First-principles data

Q: What does r2SCAN+rVV10 give for methylsilane adsorbed on Si(100)-(2×1), with one Cl on each dimer atom (1.18 nm² cell)?
A: The change in the cell's dipole moment on adsorption (positive if its positive end points outward) is -0.06 e Å, the zero-point correction to the adsorption energy is 0.02 eV and the harmonic entropy of adsorption (250 °C, 1 bar) is -117 J/(mol K).

Q: What does r2SCAN give for oxygen vacancy near the interface of (1-100)-oriented GaN with SiO2 (2.2 Å into the amorphous SiO2 from interface 2, at a site bonded to 2 Si) (remark: one site in one model; a metastable level in HSE06; the same calculation in HSE06 missed its lab check)?
A: The transition level above valence band of GaN (+2/+1) is 0.33 eV and the transition level above valence band of GaN (+1/0) is 0.48 eV.

Task: estimate the PBE0-D3(BJ)//ωB97X-D3(BJ) result for an intermediate in the gas-phase exchange of ligands between MoO2F2 and AlH3 to give MoH(O)2F and AlH2F (singlet, with both the old and the new bonds) (remark: not checked against measurements).
Answer: enthalpy at 298 K relative to the separated reactants -126.0 kJ/mol

Task: estimate the r2SCAN+rVV10 result for a shorted GaN thin-film capacitor (wurtzite structure, (0001) orientation) with MoN(0001) electrodes terminated by molybdenum (8 cation planes thick, NiAs-type MoN strained to fit the film, single domain, at the interface that the polarization points toward) (remark: not checked against measurements; an interface reacted; the film reconstructed here).
Answer: distance from the film's outermost cations to the electrode's first plane 2.47 Å, buckling of the electrode's first plane 0.06 Å, Bader charge of the nearer half of the electrode 7.96 e/nm², mean Bader charge of the film's outermost N -1.42 e and greatest height of the film's N beyond its outermost cations 1.09 Å